Calculated properties

Within an optimally tuned hybrid with spin-orbit coupling, tetragonal RaHgTe$_2$ (space group I4/mcm) is found to have a theoretical electronic band gap of 2.29 eV.
CuGa3P2S2 (space group P-4m2) was studied in DD-r2SCANH with spin-orbit coupling, where its theoretical electronic band gap equals 1.85 eV.
Y7In3N2 (space group Cmmm) was studied in DFT-r2SCAN, where its mass density equals 5.93 g/cm^3, its energy above the convex hull of competing phases equals 39 meV per atom, its cohesive energy equals 4.85 eV atom⁻¹ and its electronic density of states at the Fermi level N(E$_F$) equals 0.39 per eV per atom.
Within r2SCAN+U, tetragonal Mg$_{13}$Ni$_4$VO$_{18}$ (space group P4/nmm) is found to have a modulus of rigidity of 127 GPa and an elastic modulus (E) of 307 GPa.
Within r2SCAN+rVV10, triclinic NaAlSiTeSe$_2$S (space group P1) is found to have a modulus of rigidity of 12 GPa and an elastic modulus (E) of 31 GPa.
Within DFT-r2SCAN, the (111) surface of Lu2O2(CO3) (space group C2/c) is found to have an E$_{surf}$ of 1.22 J/m².
triclinic MoAs$_2$Se (space group P$\bar{1}$) was studied in DFT-r2SCAN, where its formation energy per atom equals -0.35 eV atom⁻¹.
The (113) surface of alpha-cristobalite SiO2 (space group P41212) was studied in DFT-r2SCAN, where its E$_{surf}$ equals 1.79 J/m². Experimentally, SiO2 (amorphous) has a mean surface energy of 0.27 J/m² (surface enthalpy).